Computed values

[PBE+D3(BJ)] trigonal selenium, under biaxial strain of +0.5% in the (0001) plane (remark: doubtful): static relative permittivity = 25.4; vs lab value: unstrained Se (trigonal, P3121): static permittivity 8.5